First-principles data

Q: What does HSE06 give for GdCmZr₂O₇ [Imma]?
A: The theoretical least direct gap is 4.44 eV and the theoretical band gap with spin-orbit coupling is 3.88 eV.

Q: What does r²SCAN give for barium bismuth ruthenium oxide (Ba₃Bi₂RuO₉) [P-1]?
A: The theoretical least direct gap is 0.84 eV and the theoretical band gap with spin-orbit coupling is 0.70 eV.

Q: What does r²SCAN give for Am₅As₂O₁₀Cl [C2/m]?
A: The theoretical least direct gap is 0.25 eV and the theoretical band gap with spin-orbit coupling is 0.06 eV.

Task: estimate the HSE06 result for bismuth indium gallium selenide (BiIn₂GaSe₆) [C2/c].
Answer: theoretical least direct gap 1.98 eV, theoretical band gap with spin-orbit coupling 1.55 eV and theoretical least direct gap with spin-orbit coupling 1.71 eV

Q: What does r²SCAN give for K₄Li₂TiGe₄O₁₃ [P4nc]?
A: The theoretical least direct gap is 4.41 eV.

Q: What does HSE06 give for yttrium magnesium telluride (Y₂MgTe₄) [C2/m]?
A: The theoretical least direct gap is 1.69 eV, the theoretical band gap with spin-orbit coupling is 1.25 eV and the theoretical least direct gap with spin-orbit coupling is 1.40 eV.

Q: What does HSE06 give for thallium palladium chloride (Tl₂PdCl₄) [P4/mmm]?
A: The theoretical least direct gap is 2.70 eV, the theoretical band gap with spin-orbit coupling is 1.85 eV and the theoretical least direct gap with spin-orbit coupling is 2.67 eV.

Q: What does HSE06 give for mercury iridium oxide (HgIr₂O₆) [C2/m]?
A: The theoretical least direct gap is 0.97 eV.